{"formula": "hexagonal TaRu₅", "sg": "P-62m, #189", "xc": "DFT-r2SCAN", "interband ε_2 at 0.5 eV": 116, "interband ε_2 at 0.75 eV": 107, "interband ε_2 at 1 eV": 114, "interband ε_2 at 1.25 eV": 73, "interband ε_2 at 1.5 eV": 49, "interband ε_2 at 2 eV": 44}
{"formula": "Na3Y2MnS6", "sg": "C2/m", "xc": "DFT-HSE06", "calculated minimum direct energy gap [eV]": 0.84}
{"formula": "triclinic TlPdF₆", "sg": "P-1, #2", "xc": "DFT-r2SCAN", "hole eff. mass (23° from ab-plane normal) [mₑ]": 11, "hole effective mass at 10° from [1−10] [mₑ]": 13, "hole effective mass at 10° from [111] [mₑ]": 39}
{"formula": "monoclinic MoSi₂O₆", "sg": "C2/c, #15", "xc": "r2SCAN+U", "m(Mo) [μ_B]": 1.09}
{"formula": "Y2Pt2Ga", "sg": "C2/c", "xc": "DFT-r2SCAN", "bulk modulus B [GPa]": 115}
{"formula": "monoclinic Y₈As₃S₄", "sg": "C2/m, #12", "xc": "DFT-r2SCAN", "rigidity modulus [GPa]": 53.6, "E [GPa]": 133, "Poisson's ratio σ": 0.24, "ρ_calc [g/cc]": 4.95, "bulk modulus −V(∂P/∂V) [GPa]": 83.9, "universal anisotropy index A^U": 0.70}
{"formula": "Sr2Mg3Au4Al", "sg": "P-4m2", "xc": "DFT-r2SCAN", "Au 5d electron count per atom (filled states)": 9.8, "barycentre of the filled part of the Au 5d band referenced to the Fermi energy [eV]": -5.01, "Al 3p electron count per atom (filled states)": 3.0, "barycentre of the filled part of the Al 3p band referenced to the Fermi energy [eV]": -2.57}
{"formula": "57R-SiC", "sg": "R3m", "xc": "DFT-r2SCAN", "rigidity modulus [GPa]": 203, "E [GPa]": 469, "Poisson's ratio σ": 0.16, "ρ_calc [g/cc]": 3.22, "bulk modulus −V(∂P/∂V) [GPa]": 228, "universal anisotropy index A^U": 0.11, "experiment": "SiC (phase not stated): shear modulus 169 GPa (296 K, listed among synthetic fibers), density 3.2 g/cm³ (fiber); SiC (α (hexagonal), P63mc): Young's modulus 440 GPa; SiC (α, P63mc): Poisson's ratio 0.14; SiC (β (cubic), F-43m): bulk modulus 224 GPa"}